Task: estimate the optPBE-vdW result for K₂CdGeSe₄ (I-42m, no. 121) (remark: doubtful: it includes the strain energy of another functional's geometry).
Answer: enthalpy of formation -0.84 eV/atom

Q: What does DFT-PBEsol give for Au₄Ag (I4/m, no. 87)?
A: The enthalpy of formation is -0.03 eV/atom.

Task: estimate the SevenNet-0 (machine-learned potential) result for MgZn₂F₆ (P-31m, no. 162).
Answer: enthalpy of formation -2.65 eV/atom

Task: estimate the PET-OMat-S (machine-learned potential) result for Zr₂In₃ (P4/m, no. 83).
Answer: enthalpy of formation -0.32 eV/atom

Q: What does BLYP give for Ti₆C₃S₂ (C2/m, no. 12)?
A: The enthalpy of formation is -1.17 eV/atom.

Task: estimate the DFT-PBEsol result for Ca₃PbCu₄As₄F₄ (I4mm, no. 107).
Answer: enthalpy of formation -1.53 eV/atom

Q: What does rev-vdW-DF2 give for Pt₂TeSCl₄ (P1, no. 1)?
A: The enthalpy of formation is -0.51 eV/atom.

Q: What does PET-OMat-S (machine-learned potential) give for La₃InSn₃ (C2/m, no. 12)?
A: The enthalpy of formation is -0.72 eV/atom.

Q: What does WC give for Ba₂LiAgHfS₅ (P-1, no. 2) (remark: doubtful: it includes the strain energy of another functional's geometry)?
A: The enthalpy of formation is -1.59 eV/atom.

Task: estimate the SOGGA result for Zr₂VAuN (P4/mmm, no. 123).
Answer: enthalpy of formation -0.99 eV/atom

Q: What does DFT-PBEsol give for HfTiMoNi (F-43m)?
A: The enthalpy of formation is -0.25 eV/atom.

Task: estimate the DFT-r2SCAN result for Au₂Cu₃AgIn₈ (P1, no. 1).
Answer: enthalpy of formation -0.11 eV/atom

Q: What does DFT-r2SCAN give for Si₅CGe₄ (I-4, no. 82)?
A: The enthalpy of formation is 0.07 eV/atom.

Q: What does SOGGA give for Sc6SnPbS (P3m1)?
A: The enthalpy of formation is -0.76 eV/atom.

Q: What does DFT-r2SCAN give for Hf5Ti3C2N4 (P1)?
A: The enthalpy of formation is -1.39 eV/atom.

Q: What does vdW-DF-cx give for FeNb₂S₆ (Cm, no. 8)?
A: The enthalpy of formation is -1.11 eV/atom.